* reactant complex of the gas-phase reaction Ru(C2H5)Cp(CO) + Si(NH2)(OSiH3)3 → RuH(NHSi(OSiH3)3)(C2H5)Cp(CO), singlet; second reactant: a molecular model of an amino group on oxide; surface modeled: silicon oxynitride: PBE0-D3(BJ)//ωB97X-D3(BJ) (remark: not checked against measurements) enthalpy at 298 K relative to the separated reactants -52.1 kJ/mol
* pristine β-Ga2O3(010), C atom (in C4H10AlO; bonded to 3 H and C; 3.2 Å above the adsorbate-free surface's top heavy atom) of reacted AlMe2(OiPr) (split into C4H10AlO (on Ga and O) and CH3 (on Ga)), θ = 0.73 nm⁻²: r2SCAN ΔSCF on r2SCAN+rVV10 geometries (remark: its lab check passed, but had no case like this; the surface is metastable, as it has a lower form; other products may be lower) core-level C 1s binding energy (from the vacuum level of the adsorbate-free surface, calibrated to one measured line) 289.95 eV
* OH-terminated MgO(111) (initial bridging hydroxyl density 13.1 nm⁻²) with HCl adsorbed at a coverage of 6.6 nm⁻², reaction HCl(g) → HCl(surface, split or whole), simulation cell with a 0.92 nm² cross-section parallel to the surface: HSE06//r2SCAN+rVV10 (remark: not checked against measurements; a rebuilt layer, which a real surface needn't reach) mean reaction energy (from zero up to this coverage) -0.67 eV, mean reaction energy (from 4.4 per nm² up to this coverage) -0.69 eV
* hydroxylated α-Al2O3 (0001) facet with bridge-bonded OH at a surface concentration of 15.3/nm², O atom (in C4H10AlO4; bonded to O and C) of the adsorbed product of the step O-AlMe(OiPr)* + O3 → O-AlMe(OCMe2-OOOH)* (earlier: AlMe2(OiPr) monomer binds at O-H and loses Me as CH4), θ = 0.73 nm⁻²: r2SCAN ΔSCF on r2SCAN+rVV10 geometries (remark: not checked against measurements; the product may have lower forms; less sure, as electrons probably drifted into a level that the hole pulls down) core-level O 1s binding-energy shift (relative to O bonded to O in gaseous O3) -4.28 eV, final-state (screening) part of the O 1s shift (relative to O bonded to O in gaseous O3) -1.79 eV
* 4H-SiC, pair made of magnesium on the silicon site and vanadium on the silicon site, 4H polytype, charge -2, spin 1/2, on the quasi-cubic site of Si and the quasi-cubic site of Si, about C1 symmetry, nucleus: C with 2 Si at 1.81 to 1.82 Å, 1 V at 1.85 Å and 1 Mg at 2.11 Å, 1.85 Å from the atom with the most spin: DD-PBE0 on HSE06 geometries isotropic ¹³C hyperfine coupling a -23.4 MHz, axial ¹³C hyperfine coupling b (A∥ = a + 2b) -4.28 MHz, net spin on the atom (in its Voronoi cell) -0.046 electrons
* antipolar Pbca phase of HfO2 with Sc substituted on 6.25% of the cation sites and 1.56% of the O sites vacant for charge compensation, polar-phase (001) in-plane lattice, ε_∥ = +1%, this phase in its lowest-energy epitaxial orientation, single quasirandom Hf30Sc2O63 supercell: r2SCAN+rVV10 (remark: not checked against measurements) shortest edge of the pseudocubic cell 4.963 Å, middle edge of the pseudocubic cell 5.069 Å, longest edge of the pseudocubic cell 5.276 Å
* [NbO(C2H3O2)(OH)2(H2O)2]⁰(aq), distorted octahedral, singlet, ligand bound by 1 carboxyl O; ligand, in any protonation state: acetate: ωB97M-V/SMD//B3LYP-D4 with no outer waters Wiberg bond order from Nb to the ligand's carboxyl O 0.50, Wiberg bond order from Nb to oxo 1.84, lowest Wiberg bond order from Nb to hydroxide 0.85, highest Wiberg bond order from Nb to hydroxide 0.87, lowest Wiberg bond order from Nb to water 0.17, highest Wiberg bond order from Nb to water 0.32
* the reaction CH2CH* → CH2* + CH* on Si/Ti-terminated Ti5Si3(0001): RPBE//rev-vdW-DF2 (remark: the program warned about an electronic state) activation barrier from the adsorbed reactant 1.02 eV
* O on S's site near the interface of amorphous HfO2 on monolayer MoS2, 2.1 Å into the monolayer MoS2 from interface 1, at a site bonded to 3 Mo: HISS (remark: one site in one model; shallow levels aren't counted) stable charge across the gap of monolayer MoS2 0.00 e
* amorphous Ga-Zn oxide (Ga:Zn = 1:1), 36 Zn atoms, defect-free, quenched sample 6: r2SCAN with semicore states (remark: such values missed their lab check; a learned potential made the glass) mean size of the quadrupole coupling C_Q of ⁶⁷Zn (over all) 21.7 MHz, mean size of the quadrupole coupling C_Q of ⁶⁷Zn (over the 32 bonded to 4 O) 21.2 MHz, mean size of the quadrupole coupling C_Q of ⁶⁷Zn (over the 3 bonded to 5 O) 17.1 MHz
* diamond cubic Si, indium–cobalt complex (In_{Si}–Co_{i}), charge 0, spin 1, about C3v symmetry, nucleus: Si with 4 Si at 2.33 to 2.39 Å and 1 Co at 2.46 Å, 2.46 Å from the atom with the most spin, mean of 3 alike: HSE06 net spin on the atom (in its Voronoi cell) 0.019 electrons, net s spin on the atom (in its PAW sphere) 0.002 electrons, net p spin on the atom (in its PAW sphere) 0.015 electrons, net d spin on the atom (in its PAW sphere) -0.003 electrons
* α-quartz SiO2(0001) slab with geminal silanols at 9.7 per nm², band of the Si-O stretch of O bonded to Hf and Si (mixed with the Hf-O stretch of O bonded to Hf and Si; one mode per cell) at the reacting site after the step O-H* + HfCl4 → O-HfCl3* + HCl, cell covering 1.4 square nanometres: r2SCAN+rVV10 (remark: the product may have lower forms) mean length of the stretching bonds 1.610 Å, Cartesian force constant between the bond's two atoms (along the bond) 25.6 eV/Å², share of the named motion in the band 66 %
* antipolar orthorhombic (Pbca) ZrO2, clamped to the polar phase's (101) plane at -2% biaxial strain, in its own lowest orientation: r2SCAN+rVV10 (remark: not checked against measurements) energy relative to the polar Pca21 film -23.2 meV per formula unit
* Ni(Me-amd)2 adsorbed on Al/Ni-terminated NiAl(110) precovered with 12.2 Al per nm², 1.64 nm² cell, Me-amd: N,N'-dimethylacetamidinate: optB88-vdW//rev-vdW-DF2 (remark: the same calculation in rev-vdW-DF2 missed its lab check on clean surfaces; the surface itself rearranges; an adsorbed state may be short-lived) adsorption energy (negative if bound) -5.00 eV, change in adsorption energy from the clean surface (positive if weaker) -1.49 eV
* zinc blende CdTe (space group F-43m, cubic), interstitial titanium atom: HSE06 (remark: a lower state may be missing; spin-orbit coupling matters here, and is left out; less sure for a partly filled d or f shell; this method missed its lab check) transition level above valence band (+2/+1) 1.17 eV, transition level below conduction band (+2/+1) 0.41 eV
* subsurface interstitial H under the Si-terminated Mo3Si(110) surface, the most weakly bound atom of an adsorbed layer of 10.3 H atoms/nm² (7 per cell), with the others left on the surface, most stable site 2.15 to 4.3 Å deep: RPBE on rescaled rev-vdW-DF2 geometries (remark: the same calculation in rev-vdW-DF2 missed its lab check on pure metals) energy relative to H on the surface 1.09 eV
* layered hexagonal phase of AlN containing zinc at 16.7% and zirconium at 16.7% of the cation sites, constrained to stay flat, pinned to the wurtzite polymorph's (0001) surface mesh, biaxial in-plane strain of -1%, cation disorder from a single Al32Zn8Zr8N48 SQS: LDA (remark: not checked against measurements) energy relative to the wurtzite film 348.7 meV per formula unit
* Y/Mo co-doped tetragonal HfO2 (P42/nmc) with 12.5% Y and 6.25% Mo on the cation sites, zero stress, one Hf26Y4Mo2O64 special quasirandom structure (SQS): r2SCAN (remark: not checked against measurements; the tetragonal cell is distorted, and is tetragonal only on average) mean optical permittivity 4.79
* uncovered (110) face of tantalum, S atom (bonded to 4 Ta of the surface) of reacted H2S (split into S (on Ta) and 2 × H (on Ta)), θ = 0.81 nm⁻²: r2SCAN on r2SCAN+rVV10 geometries (remark: other products may be lower) Bader charge of S (ground state) -1.07 e, Bader charge of S (with the core hole, counting its charge) -0.76 e, adsorbate's gain of Bader electrons with the core hole (which overstates the charge transfer) 0.69
* amorphous gallium zinc oxide with an atomic Ga:Zn ratio of 1:5, O atom (neighbours Zn at 1.92 Å (which has 4 O), Zn at 1.97 Å (4 O), Zn at 1.98 Å (5 O), Zn at 2.25 Å (5 O)), defect-free, quenched sample 7, rearranged to a lower-energy structure, broadened by 1 eV, energy axis aligned to the experimental ZnO peak: r2SCAN with half a core hole (remark: such values missed their lab check; a learned potential made the glass) onset of the O K-edge absorption (where the cross-section reaches 0.25 Mb) 531.73 eV, centroid of the O K-edge absorption (over 528 to 548 eV) 538.96 eV, peak energy of the O K-edge absorption (1st of 3 peaks) 534.5 eV, peak energy of the O K-edge absorption (2nd of 3 peaks) 541.9 eV, peak energy of the O K-edge absorption (3rd of 3 peaks) 545.0 eV
* single B atom inserted into amorphous Ta2N, in one cell, at the most stable site, with nearby atoms Ta 2.30, Ta 2.40, Ta 2.43, Ta 2.43, Ta 2.46, Ta 2.47, Ta 2.48, Ta 2.83 Å away: r2SCAN (remark: a most stable site has a host atom moved to another place, and a lower one may have been missed; a learned potential made the glass) Bader charge of B -1.53 e, rough partial volume of B 3.2 Å³, largest displacement of a host atom (one of N) 2.10 Å
* non-polar Pbcn phase of Hf0.5Zr0.5O2 with 6.25% of the cations replaced by Sn, polar-phase (001) in-plane lattice, ε_∥ = 0%, this phase in its lowest-energy epitaxial orientation, single quasirandom Hf15Zr15Sn2O64 supercell: r2SCAN+rVV10 effective coordination number of O 2.9, mean bond length of O 2.098 Å
* Fe_Hf defect in a free-standing 1T-HfSe2 monolayer: r2SCAN+rVV10 most stable charge with Fermi level in mid gap -1 e
* amorphous gallium zinc oxide with an atomic Ga:Zn ratio of 1:2, O atom (bonded to 3 Zn; 3.68 Å from the defect) at interstitial H (charge +1; as a hydroxyl; nearest metals Zn at 2.3 Å, Zn at 2.4 Å, Ga at 2.5 Å, Zn at 2.8 Å and Zn at 3.0 Å): HSE06 on r2SCAN geometries (remark: such values missed their lab check; a learned potential made the glass) quadrupole coupling C_Q of ¹⁷O 5.18 MHz